## alpha-BeSO4
PBEsol results
ΔHf: -1.96 eV per atom
measured: formation enthalpy = -1200.8 kJ/mol (tetragonal, 298 K)

## MgAlSi (No. 129)
PET-OMAD-S (machine-learned potential) results
ΔHf: -0.02 eV per atom

## AgCu2In (No. 187)
r2SCAN+D3(BJ)-ATM results
ΔHf: 0.22 eV per atom

## ordered Hf0.75Ti0.25N (No. 187)
PBEsol results
ΔHf: -1.81 eV per atom

## TaRuNiAl (No. 99)
SevenNet-0 (machine-learned potential) results
remark: doubtful: it relaxed to a cell whose proportions differ from the given one's by over 8%
ΔHf: -0.57 eV per atom

## SrZn5 (No. 191)
optB88-vdW results
ΔHf: -0.27 eV per atom

## MoZrN2 (No. 129)
r2SCAN results
ΔHf: -1.05 eV per atom

## RbO3Cl (No. 160)
revPBE+D3(BJ) results
ΔHf: -0.77 eV per atom
measured: formation enthalpy = -392.3 kJ/mol (298 K)